[RPBE on r2SCAN geometries] MoP (molybdenum phosphide) [P-6m2], Cu solute, chemical potentials bounded by the elemental phases or spontaneous vacancy formation, competing compounds not considered (remark: the same calculation in r2SCAN missed its lab check; this route is in doubt): equilibrium Ea for Mo-vacancy-assisted diffusion from the ground-state site, Mo-rich = 6.74 eV, equilibrium activation energy for diffusion by the Mo vacancy mechanism, relative to its most stable site (P-rich limit) = 4.38 eV